Simulation summary

## SrCuInSe3 (P21/m), (010) surface, 10.1 Å film
HISS+SOC results
conduction band minimum below the vacuum level: 3.69 eV

## La₂PbI₂ (P3̄m1), ultrathin sheet, 2-layer
r2SCAN+rVV10 results
conduction band minimum below the vacuum level: 4.08 eV

## (1 0 0) CdHg₂SeTe₂ surface (Imm2), film 9.0 angstroms in thickness
r²SCAN results
conduction band minimum below the vacuum level: 4.42 eV

## K2HgCl4 (C2/m), (001) surface, 13.8 Å film
LDA results
conduction band minimum below the vacuum level: 3.36 eV

## CdZrF6 (Fm-3m), (001) surface, 12.7 Å film
GGA-PBEsol results
conduction band minimum below the vacuum level: 4.16 eV

## (112̄0) potassium hexafluoroarsenate surface (R3̄m), film 3.7 angstroms in thickness
HISS results
conduction band minimum below the vacuum level: 2.21 eV

## In2Ga2S3Te3, sheet
vdW-DF2 results
remark: doubtful
conduction band minimum below the vacuum level: 4.79 eV

## (112̄0) SrMgZn₂Si₂ surface (P3̄m1), film 4.2 angstroms in thickness
HSE results
conduction band minimum below the vacuum level: 3.51 eV